Calculated properties

According to hybrid DFT (HSE06), O vacancy with added N near the amorphous HfO2/amorphous InGaZn4O7 interface (2.7 Å from interface 1 on the amorphous InGaZn4O7 side) (remark: one site in one model; includes a wider rearrangement of the stack; a lower state of another sort isn't counted; a lower structure may be missing; the passivant doesn't stay bonded at the defect; an unsure charge correction; its depth differs with its charge; not checked against measurements) has a binding energy (positive if bound) relative to a free N atom (Fermi level at the VBM of amorphous InGaZn4O7) of 8.92 eV and a binding energy (positive if bound) relative to a free N atom (Fermi level at mid-gap of amorphous InGaZn4O7) of 5.21 eV. According to DFT-PBEsol, the band of the rock of GeH2 bonded to two Ge (mixed with the rock of GeH3 bonded to Ge; one mode per cell) at the reacting site after the step Ge2H6(g) → Ge2H5* + H* (at the two atoms of one dimer (bare Ge and bare Ge)) on otherwise H-terminated Si(001)-2×1 (2.4 nm² surface cell) (remark: the product may have lower forms) has a harmonic wavenumber of 304 cm-1. According to DD-RSH-CAM, a vanadium-for-aluminum substitution in Al7GaN8 (#8) (chemically ordered alloy, 4b site, 4 N neighbors, mean bond length 1.89 Å) (remark: this method missed its lab check on levels) has a zero phonon line (electron capture at charge +1) of 3.67 eV, a relaxation energy (electron capture at charge +1) of 0.89 eV, a mean phonon energy (electron capture at charge +1) of 96 meV, a lower bound on the Huang Rhys factor (electron capture at charge +1) of 9.3, a classical barrier to nonradiative capture (electron capture at charge +1) of 2.16 eV and an emission peak if radiative (electron capture at charge +1) of 2.78 eV. According to DFT (r2SCAN), B on Ga's site next to Zn on Ga's site in zinc-blende GaAs (F-43m) (charge -1) (remark: such values missed their lab check; one k-point can split like atoms by about 0.3 eV) has an initial-state As 3d binding-energy shift from the perfect crystal (one atom 1.2 Å from the defect's centre) of -0.32 eV, an initial-state As 3d binding-energy shift from the perfect crystal (mean over 2 atoms 2.9 Å from the defect's centre) of 0.01 eV, an initial-state As 3d binding-energy shift from the perfect crystal (mean over 2 atoms 3.2 Å from the defect's centre) of -0.56 eV, an initial-state As 3d binding-energy shift from the perfect crystal (one atom 3.9 Å from the defect's centre) of 0.04 eV and an initial-state As 3d binding-energy shift from the perfect crystal (one atom 4.2 Å from the defect's centre) of -0.52 eV. According to PBE0-D3(BJ)//ωB97X-D3(BJ) (ωB97X-V for some structures), the gas-phase reaction MoO2Br2 + Si(NH2)4 → MoO2(NH2)Br + SiBr(NH2)3 (second reactant: a molecular model of an amino group; surface modeled: silicon nitride) (remark: not checked against measurements; the saddle lies below the separated products; another of the model's groups binds in the highest saddle, which may lie too low; a lower saddle may exist) has an activation enthalpy at 298 K (from separated reactants, singlet path) of -11.6 kJ/mol. At the rev-vdW-DF2 on r2SCAN+rVV10 geometries level, the reaction Si-OH + CH3OH → Si-OCH3 + H2O of one molecule with one Si-OH bond in amorphous Si36O75H6 cell representing SiO2 with one OH per six silicon atoms (at one typical 1.61 Å bond of the attacked SiO4 unit, leaving O attached to 1 H and 1 Si, its other bond at 123° to this one) (remark: barely checked against measurements; the glass is a bond-switching model; other bonds change too; probably about 0.2 eV too low, to judge by coupled cluster on molecules; includes the molecule's move from another atom, where it may react more easily) shows an activation barrier (from the molecule's lowest state beside the bond) of 1.66 eV. According to DFT (r2SCAN), a cobalt-for-aluminum substitution in α-alumina (net magnetization 0 μB (q = 0), 1 μB (q = -1), metastable geometry for q = -1) (remark: a lower electronic state was found; this method missed its lab check) has a transition level above valence band (0/-1) of 3.56 eV and a transition level below conduction band (0/-1) of 3.59 eV. At the HSE06 on r2SCAN geometries level, a Zn atom (bonded to 4 O; 3.74 Å from the defect) at interstitial H (charge -1; as a hydroxyl; nearest metals Zn at 2.4 Å, Zn at 2.4 Å, Zn at 2.6 Å, Zn at 2.7 Å and Zn at 3.2 Å) in a-GaZnO (Ga:Zn = 1:1) (remark: such values missed their lab check; a learned potential made the glass; metals trap two of the electrons; includes a lasting rearrangement of the glass) shows a quadrupole coupling C_Q of ⁶⁷Zn of -29.1 MHz.